Compound  Space group  System  Method  Remark  Result
platinum palladium silicide (PtPdSi2)  No. 26  (110) facet, 9.2 Å film  revPBE  -  electronic density of states near the Fermi level (within about 0.2 eV) 0.349 states/eV per atom
niobium sulfide (NbS2)  No. 136  (100) facet, 6.0 Å film  DFT (LDA)  -  electronic density of states near the Fermi level (within about 0.2 eV) 0.604 states/eV per atom
gallium aluminum arsenide (GaAl2As3)  No. 71  (001) facet, 5.6 Å film  DFT (LDA)  -  electronic density of states near the Fermi level (within about 0.2 eV) 0.629 states/eV per atom
MnP-type IrSi(001)  -  9.4 Å film  DFT-PBE  -  electronic density of states near the Fermi level (within about 0.2 eV) 0.515 states/eV per atom
gallium antimonide (GaSb)  No. 119  -  DFT (LDA)  -  electronic density of states near the Fermi level (within about 0.2 eV) 0.390 states/eV per atom; mean carrier speed at the Fermi energy 12.08 10⁵ m/s
NbSSe  No. 160  -  optB86b-vdW  -  electronic density of states near the Fermi level (within about 0.2 eV) 0.860 states/eV per atom; mean carrier speed at the Fermi energy 2.467 10⁵ m/s
W2Mo5  -  (0001) film, about 13 Å thick ({111} on the underlying cubic axes)  DFT-PBE  -  electronic density of states near the Fermi level (within about 0.2 eV) 0.791 states/eV per atom
body-centered cubic V(110)  -  8.4 Å film  DFT-PBE  -  electronic density of states near the Fermi level (within about 0.2 eV) 1.580 states/eV per atom
η-AuSn4(110)  No. 68  11.5 Å film  DFT-PBEsol  doubtful  electronic density of states near the Fermi level (within about 0.2 eV) 0.458 states/eV per atom
intermetallic TiTaAl4  No. 38  -  DFT (r2SCAN)  -  electronic density of states near the Fermi level (within about 0.2 eV) 0.380 states/eV per atom
chromium silicide (CrSi)  No. 198  -  PBE+rVV10L  -  electronic density of states near the Fermi level (within about 0.2 eV) 1.062 states/eV per atom
lanthanum rhodium germanide (LaRhGe3)  No. 107  (100) facet, 8.8 Å film  DFT (LDA)  -  electronic density of states near the Fermi level (within about 0.2 eV) 0.494 states/eV per atom
delta′-NNb(11-20)  -  9.0 Å film  r2SCAN+D3(BJ)  -  electronic density of states near the Fermi level (within about 0.2 eV) 0.313 states/eV per atom
delafossite CoO2Pt(11-20)  -  8.4 Å film  DFT-PBEsol  -  electronic density of states near the Fermi level (within about 0.2 eV) 0.485 states/eV per atom
VPt3  Pm-3m  (111) surface, 9.0 Å film  LDA (VWN)  -  electronic density of states near the Fermi level (within about 0.2 eV) 1.243 states/eV per atom; degree of spin polarisation around E_F 57.36 %; largest local magnetic moment (spin contribution) 1.036 μ_B
Nb2AsP  Imm2  (010) surface, 5.1 Å film  DFT-PBEsol  -  electronic density of states near the Fermi level (within about 0.2 eV) 0.973 states/eV per atom